tetragonal tin cadmium selenide Sn$_4$CdSe$_5$ (I4/m, #87) by PET-OMAD-S (machine-learned potential) (remark: without LO-TO splitting) => highest Γ-point phonon frequency 134 cm-1
monoclinic Li$_2$Mg$_2$TlGaO$_6$ (C2, #5) by HSE06 => calculated minimum direct band gap 3.628 eV
cubic trigermanium tetranitride (I$\bar{4}$3d, #220) by TASK => calculated bandgap energy 3.08 eV
tetragonal Fe$_2$Ga intermetallic (I4/mcm, #140) by r²SCAN => lowest zone-centre optic mode frequency (negative when imaginary) 60.11 cm-1
CdHgZn2Se4 (Cm), -1% uniaxial strain along [100] by HSE06 => lattice parameter a 15.33 angstrom, lattice constant b 4.189 angstrom, lattice constant c 7.273 angstrom, ρ$_{calc}$ 6.069 g/cm³, average distance from each atom to its closest neighbor 2.519 angstrom, shortest Cd nearest-neighbour distance 2.633 angstrom
cubic ordered In$_{0.875}$Al$_{0.125}$ (Fm$\bar{3}$m, #225) by PBEsol => heat of formation 0.06 eV per atom
trigonal GaBP$_2$ (P3m1, #156), +1.5% (0001) biaxial strain by PET-OMAD-S+D3(BJ) (machine-learned potential) => strain energy E$_s$ 4.993 meV/atom, mean in-plane stress σ$_∥$ (positive = tensile) 3.452 GPa
MgNiSc2 (P4/mmm) by PET-OMAD-S (machine-learned potential) => volume per atom 18.2 Å³ per atom
tetragonal Ba$_2$Ag$_2$SeTeF$_2$ (P4mm, #99) by HISS+SOC => calculated bandgap energy 2.36 eV
cubic V$_2$MoFe intermetallic (Fm$\bar{3}$m, #225) by PBEsol => ν (Hill average) 0.296, polycrystalline P-wave velocity 6.963 km/s, polycrystalline shear wave velocity 3.745 km/s, Debye temperature derived from elastic moduli 534.7 K
cubic cesium vanadium phosphide CsVP$_2$ (Fd$\bar{3}$m, #227) by PBEsol (remark: without LO-TO splitting) => highest Γ-point phonon frequency 519 cm-1
ScAuS2 (R3m) by vdW-DF3-opt1 => direction-averaged hole mass m$_h$ (harmonic mean) 0.386 m_e, energy relative to the R$\bar{3}$m phase 89.99 meV/atom
hexagonal La$_2$Se$_2$HF (P$\bar{6}$m2, #187) by LDA => conduction-band effective mass 0.39 m_e
monoclinic SrPdAuSiGe (C2, #5) by r²SCAN => mean density of states in a window of roughly ±0.4 eV centred on E$_F$ 0.419 states/eV per atom, maximum zone-centre vibrational frequency of the computational cell 297.4 cm-1, energy of mixing ΔE$_{mix}$ (reference states: SrPdAuSi$_2$ and SrPdAuGe$_2$, both in space group I$\bar{4}$m2) -1.631 meV/atom
Ag2BC2 (I4/mmm) by PBEsol => volume per atom 12.2 Å³ per atom
rhombohedral indium gallium phosphide In$_4$Ga$_3$P$_7$ (R3m, #160) by HISS => calculated minimum direct band gap 1.874 eV